First-principles data

With N12, we obtain for a (110) film of TiRh8 (approx. thickness: 11 Å, orientation: {100} (parent cubic basis), substitution: Pt for outermost Rh) a density of states within about 0.2 eV of the Fermi level of 1.117 states/eV per atom.

Calculations on the (110) surface of RuCuAl3 (I4mm) (4.4 Å film) with PBEsol yield a density of states within about 0.2 eV of the Fermi level of 0.506 states/eV per atom.

With HSE06, we obtain for Rh3CuGa4(100) surface (I4/mmm, #139) (6.0 Å slab) a density of states within about 0.2 eV of the Fermi level of 0.324 states/eV per atom.

With WC, we obtain for BaSrAl2(110) surface (Cmcm, #63) (13.1 Å slab) a density of states within about 0.2 eV of the Fermi level of 0.978 states/eV per atom.

Calculations on Nb7Mo (I4/mmm) with r²SCAN+D3(BJ)-ATM yield a density of states within about 0.2 eV of the Fermi level of 1.239 states/eV per atom.

With HSE06, we obtain for MoNiSi(010) surface (Pnma, #62) (9.0 Å slab) a density of states within about 0.2 eV of the Fermi level of 0.320 states/eV per atom.

With r2SCAN, we obtain for ZrAuIn(11-20) surface (P6_3mc, #186) (4.6 Å slab) a density of states within about 0.2 eV of the Fermi level of 0.939 states/eV per atom.

Calculations on a (100) film of PdNi4 (about 7 Å thick ({211} on the underlying cubic axes)) with PBEsol yield a density of states within about 0.2 eV of the Fermi level of 1.742 states/eV per atom, a spin polarisation near the Fermi level of -78.70 % and a largest spin moment on one atom of 0.749 μB.